F-terminated amorphous SiO2 (4.1 F nm⁻²), surface O atom (bonded to Si, and to C of the adsorbate; 0.9 Å below the adsorbate-free surface's top heavy atom) beside reacted acetone (inserted into a surface Si-O bond), adsorbed at a surface density of 0.69 × 10¹⁴ per cm²
functional: r²SCAN on r²SCAN+rVV10 geometries
remark: one small patch, and a learned potential made the glass; the surface is metastable, as it has a lower form; other products may be lower
initial-state Bader charge of O (no core hole): -1.41 e
Q_Bader of O (final state, incl. core-hole charge): -0.79 e

uncovered (111) face of In2O3 in its bixbyite form, surface O atom (bonded to 3 In; 0.4 Å below the surface's top heavy atom; one of 3 alike)
functional: r²SCAN on r²SCAN+rVV10 geometries
initial-state Bader charge of O (no core hole): -1.24 e
Q_Bader of O (final state, incl. core-hole charge): -0.79 e

α-Al2O3 (R-3c), La on Al's site next to interstitial H, charge -1
functional: r2SCAN meta-GGA
Bader charge on a single O atom at 3.4 Å from the defect centre: -1.68 e
average partial charge from Bader analysis of 2 oxygen atoms 3.7 Å away from the defect center: -1.66 e
Bader charge on a single O atom at 4.2 Å from the defect centre: -1.67 e

clean monoclinic HfO2(-111) slab, surface O atom (bonded to 3 Hf, and to Mo of the adsorbate; 1.0 Å below the adsorbate-free surface's top heavy atom) beside intact adsorbed MoO2Cl2, adsorbed at a surface density of 0.76 × 10¹⁴ per cm²
functional: r²SCAN on r²SCAN+rVV10 geometries
initial-state Bader charge of O (no core hole): -1.32 e
Q_Bader of O (final state, incl. core-hole charge): -0.82 e

4H-carborundum (#186), O(i)–O(i) pair, 4H polytype, charge -2, atom: O with 1 C at 1.44 Å and 2 Si at 1.63 to 2.09 Å, part of the defect
functional: r2SCAN meta-GGA
ground-state partial charge on oxygen from Bader analysis: -1.44 e

amorphous SiO2 film with Ru(0001) top and bottom electrodes and 1.1 × 10¹⁴ cm⁻² of extra oxygen, O atom (bonded to 2 Si at 1.62 to 1.67 Å with an angle of 127°; 2.6 Å from the defect's centre; 4.1 Å into the amorphous SiO2 from the electrode's outer plane) at an O vacancy (3.8 Å into the amorphous SiO2 from the electrode's outer plane) in a stack
functional: r2SCAN meta-GGA
remark: one small model of the interface
ground-state atoms-in-molecules (AIM) charge on O: -1.68 e
change in the atom's electron count on creating its core hole, for bands within about 1 eV of the Fermi level: 0.00

Si(100)-(2×1) with the dangling bond of every dimer atom saturated by one Cl, O atom (bonded to Ru; one of 2 alike) of intact adsorbed RuO4, adsorbed at a surface density of 0.85 × 10¹⁴ per cm²
functional: r²SCAN on r²SCAN+rVV10 geometries
remark: at best metastable, as a reacted form is lower; a bond of the surface opens
initial-state Bader charge of O (no core hole): -0.58 e

clean W(110) surface, O atom (in C8H10O2Ru; bonded to C, and to W of the surface) of reacted tricarbonyl(2,3-dimethylbutadiene)ruthenium (split into C8H10O2Ru (on W) and CO (on W)), adsorbed at a surface density of 0.88 × 10¹⁴ per cm²
functional: r²SCAN on r²SCAN+rVV10 geometries
remark: other products may be lower
initial-state Bader charge of O (no core hole): -1.15 e
Q_Bader of O (final state, incl. core-hole charge): -0.76 e
ΔN_Bader of the adsorbate (core-hole state minus ground state, overestimates charge transfer): 0.83

monoclinic zirconium oxide, O(i) center, defect charge of -2
functional: r2SCAN meta-GGA
Bader charge on a single O atom at 0.0 Å from the defect centre: -1.27 e
average partial charge from Bader analysis of 2 zirconium atoms 2.1 Å away from the defect center: 2.63 e
Bader charge on a single Zr atom at 2.2 Å from the defect centre: 2.65 e
average partial charge from Bader analysis of 2 oxygen atoms 2.4 Å away from the defect center: -1.29 e
Bader charge on a single O atom at 2.5 Å from the defect centre: -1.29 e
average partial charge from Bader analysis of 2 oxygen atoms 2.6 Å away from the defect center: -1.35 e

beta-gallia, Sb(Ga) center, q = +2, 6-fold coordinated Ga site, host Ga–O bond lengths 1.94–2.07 Å
functional: r2SCAN meta-GGA
average partial charge from Bader analysis of 6 oxygen atoms 2.0 Å away from the defect center: -1.29 e
average partial charge from Bader analysis of 2 gallium atoms 3.1 Å away from the defect center: 2.00 e
average partial charge from Bader analysis of 2 gallium atoms 3.2 Å away from the defect center: 1.99 e
Bader charge on a single O atom at 3.4 Å from the defect centre: -1.29 e
average partial charge from Bader analysis of 4 gallium atoms 3.4 Å away from the defect center: 1.92 e

hexagonal lanthanum(III) oxide (#164), Sn(La) center, charge -1, atom: O with 5 La at 2.41 to 2.85 Å, 3.1 Å from the defect
functional: r2SCAN meta-GGA
ground-state partial charge on oxygen from Bader analysis: -1.41 e
O Bader charge variation ΔQ with respect to the perfect lattice: 0.03 e

one oxygen atom introduced into the amorphous W36Si14N50 structure, in one cell, at the most stable site, with nearby atoms Si 1.60, Si 1.65, W 2.65 Å away
functional: r2SCAN meta-GGA
remark: a learned potential made the glass
q_Bader(O): -1.63 e
approximate partial volume of O: 6.0 Å3
change in the cell's magnetic moment on adding O: 0.15 μB
Δr_max over all host atoms (found for Si): 0.31 angstrom

sinoite (disilicon dinitride oxide), V(N)–O(N) pair, charge 0, atom: O with 2 Si at 1.64 to 1.66 Å, part of the defect
functional: r2SCAN meta-GGA
remark: the vacancy's electrons may be shared out unevenly
ground-state partial charge on oxygen from Bader analysis: -1.63 e
O Bader charge variation ΔQ with respect to the perfect lattice: 0.01 e

HfZrO4 (Pc), Cu on Hf's site, polar orthorhombic phase, Hf and Zr in alternate (001) planes, charge -3
functional: r2SCAN meta-GGA
average partial charge from Bader analysis of 2 oxygen atoms 1.9 Å away from the defect center: -1.27 e
Bader charge on a single O atom at 2.1 Å from the defect centre: -1.28 e
Bader charge on a single O atom at 2.5 Å from the defect centre: -1.29 e
Bader charge on a single O atom at 2.7 Å from the defect centre: -1.30 e
Bader charge on a single O atom at 2.9 Å from the defect centre: -1.33 e
Bader charge on a single Zr atom at 3.0 Å from the defect centre: 2.62 e

clean (010) face of orthorhombic NiSi (Pnma, shortest axis b), O atom (in C4H10AlO; bonded to C and Al, and to Si of the surface) of reacted AlMe2(OiPr) (split into C4H10AlO (on Ni and Si) and CH3 (on Si)), adsorbed at a surface density of 0.44 × 10¹⁴ per cm²
functional: r²SCAN on r²SCAN+rVV10 geometries
remark: the thin slab distorts; the surface is metastable, as it has a lower form; other products may be lower
initial-state Bader charge of O (no core hole): -1.47 e
Q_Bader of O (final state, incl. core-hole charge): -0.90 e
ΔN_Bader of the adsorbate (core-hole state minus ground state, overestimates charge transfer): 0.45

amorphous HfO2 capacitor with TiN(001) electrodes, O atom (bonded to 2 Hf at 1.99 to 2.11 Å and 1 Ti at 2.11 Å; 2.1 Å into the amorphous HfO2 from the electrode's outer plane) in a stack
functional: r2SCAN meta-GGA
remark: one small model of the interface; the stack has a lower, rebuilt form
ground-state atoms-in-molecules (AIM) charge on O: -1.34 e
change in the atom's electron count on creating its core hole, for bands within about 1 eV of the Fermi level: 0.00

rutile SnO2 (P42/mnm), Os on Sn's site, charge +2
functional: r2SCAN meta-GGA
average partial charge from Bader analysis of 2 oxygen atoms 4.6 Å away from the defect center: -1.27 e

B1 magnesia, Ga(Mg) center, charge -1, atom: O with 5 Mg at 1.95 to 2.11 Å and 1 Ga at 2.32 Å, 2.3 Å from the defect
functional: r2SCAN meta-GGA
ground-state partial charge on oxygen from Bader analysis: -1.64 e
O Bader charge variation ΔQ with respect to the perfect lattice: 0.03 e

(111) surface of iridium with 25% of its fcc hollows occupied by oxygen in a 2×2 superstructure, surface O atom (bonded to 3 Ir, and to Hf of the adsorbate; 0.2 Å above the adsorbate-free surface's top heavy atom) beside intact adsorbed HfCp(NMe2)3, adsorbed at a surface density of 0.98 × 10¹⁴ per cm²
functional: r²SCAN on r²SCAN+rVV10 geometries
initial-state Bader charge of O (no core hole): -1.01 e
Q_Bader of O (final state, incl. core-hole charge): -0.74 e

bare amorphous InGaZnO4, surface O atom (bonded to Ga, and to Si of the adsorbate; 0.4 Å above the adsorbate-free surface's top heavy atom) beside reacted trisilylamine (split into H8NSi3 (on O and Zn) and H (on Ga)), coverage 0.86 per nm²
functional: r²SCAN on r²SCAN+rVV10 geometries
remark: one small patch, and a learned potential made the glass; other products may be lower
initial-state Bader charge of O (no core hole): -1.50 e
Q_Bader of O (final state, incl. core-hole charge): -0.85 e

TiN(111)/orthorhombic Hf0.5Zr0.5O2/TiN(111) stack with 5.6 additional O atoms per nm², O atom (bonded to 1 Al at 1.94 Å, 2 Zr at 2.11 to 2.34 Å and 1 Hf at 2.16 Å; bonded to the added Al; 3.6 Å into the orthorhombic Hf0.5Zr0.5O2 from the electrode's outer plane that the polarization points towards) at Al on Hf's site (3.1 Å into the orthorhombic Hf0.5Zr0.5O2 from the electrode's outer plane that the polarization points towards) in a stack
functional: r2SCAN meta-GGA
remark: one small model of the interface; the oxide has a head-to-head domain wall
ground-state atoms-in-molecules (AIM) charge on O: -1.45 e

bixbyite scandium(III) oxide, Mg(Sc) center, q = -1, Sc site (6 × O, 2.12 Å)
functional: r2SCAN meta-GGA
average partial charge from Bader analysis of 6 oxygen atoms 2.1 Å away from the defect center: -1.41 e
average partial charge from Bader analysis of 6 scandium atoms 3.2 Å away from the defect center: 2.07 e
average partial charge from Bader analysis of 3 scandium atoms 3.7 Å away from the defect center: 2.06 e

niobium trialuminide (NbAl3) (#139), O bound to the Nb vacancy, oxygen with 4 Al in its first coordination shell
functional: r2SCAN meta-GGA
O Bader charge: -1.86 e
Bader atomic volume of oxygen: 14.1 Å3

amorphous Si3N4 with 4.3 NH2 and 4.3 NH per nm², O atom (in C6O6W; bonded to C; 5.4 Å above the adsorbate-free surface's top heavy atom) of reacted W(CO)6 (inserted into a surface Si-N bond), coverage 0.86 per nm²
functional: r²SCAN on r²SCAN+rVV10 geometries
remark: one small patch, and a learned potential made the glass; the surface is metastable, as it has a lower form; other products may be lower
initial-state Bader charge of O (no core hole): -1.15 e
Q_Bader of O (final state, incl. core-hole charge): -0.68 e
ΔN_Bader of the adsorbate (core-hole state minus ground state, overestimates charge transfer): 0.16